Calculated properties

Crystal	Space group	Functional	Remark	Pugh's ratio B/G	Longitudinal acoustic velocity [km s⁻¹]	Shear wave velocity [km s⁻¹]	Average elastic wave velocity v_m [km s⁻¹]	T_D [K]	Minimum lattice thermal conductivity [W/mK]	lab value
lanthanum cobalt silicide (La2Co2Si)	C2/c	r2SCAN	metallic, and in good metals electrons carry most of the heat	2.99	3.94	1.89	2.13	235	0.59	-
Ba3Fe2Ge4O14	C2	r²SCAN+U	-	2.55	5.17	2.62	2.94	359	0.97	-
Rh2CuInB	P4/mmm	r2SCAN	metallic, and in good metals electrons carry most of the heat	2.74	5.38	2.67	2.99	374	1.1	-
titanium iridium oxide (TiIrO4)	Pc	r2SCAN	-	2.91	6.87	3.34	3.75	508	1.6	-
zirconium nickel silicide (ZrNiSi)	Pnma	r2SCAN	metallic, and in good metals electrons carry most of the heat	1.61	6.90	4.03	4.47	541	1.4	-
hafnium niobium arsenide (HfNb2As)	Cmcm	r2SCAN	metallic, and in good metals electrons carry most of the heat	1.95	5.36	2.96	3.29	372	0.90	-
Ba3In2GeSi	Imm2	r2SCAN	metallic, and in good metals electrons carry most of the heat	1.62	3.53	2.05	2.28	209	0.40	-
Na3PS4	I-43m	r2SCAN	-	5.19	3.88	1.52	1.72	185	0.50	-
Mg-Nb-Ru compound MgNb2Ru3	P4/mmm	r2SCAN	metallic, and in good metals electrons carry most of the heat	1.84	5.83	3.28	3.65	434	1.1	-
Zn2VO3(PO4)	Cm	r2SCAN	-	3.57	6.20	2.80	3.16	419	1.3	-
zinc gallium vanadium oxide (Zn2GaV3O8)	R-3	r²SCAN+U	-	2.45	7.39	3.80	4.25	577	1.7	-
HfTi4Ir	C2/m	r2SCAN	metallic, and in good metals electrons carry most of the heat	1.96	5.11	2.81	3.14	362	0.90	-
Tl4PbTe3	I4/mcm	r²SCAN+rVV10	-	1.85	2.51	1.41	1.57	146	0.29	Debye temperature = 120 K (polycrystal)
V6CrRu5	Immm	r2SCAN	metallic, and in good metals electrons carry most of the heat	2.01	6.46	3.53	3.94	495	1.3	-
Pd8GeAs2	C2/m	r2SCAN	metallic, and in good metals electrons carry most of the heat	5.27	4.32	1.68	1.91	229	0.69	-
zirconium tin oxide (Zr3SnO8)	P-43m	r2SCAN	-	4.98	6.66	2.65	3.00	399	1.3	-
Ta-Nb-Fe compound TaNbFe	Ima2	r2SCAN	metallic, and in good metals electrons carry most of the heat	3.28	4.86	2.26	2.55	302	0.83	-
C11H7ClN4O	P-1	r²SCAN+rVV10	-	2.90	3.63	1.77	1.98	270	0.83	-
Ba-In-Bi compound Ba5In2Bi5	C2/m	r²SCAN+rVV10	metallic, and in good metals electrons carry most of the heat	2.13	2.66	1.43	1.60	140	0.27	-
Zr2NbSe4	C2/m	r2SCAN	metallic, and in good metals electrons carry most of the heat	1.80	4.64	2.62	2.91	308	0.69	-
α-V2O5	Pmmn	r²SCAN+rVV10	-	1.99	6.14	3.37	3.76	484	1.3	-
ordered Mg0.5Zn2.5Ga4	I-4	r2SCAN	metallic, and in good metals electrons carry most of the heat	2.22	3.99	2.12	2.37	272	0.68	-
In2(BF4)F	Cm	r²SCAN+rVV10	-	2.18	3.31	1.77	1.97	232	0.59	-
calcium indium fluoride (CaIn2F8)	C2/m	r2SCAN	-	2.57	4.86	2.46	2.76	337	0.92	-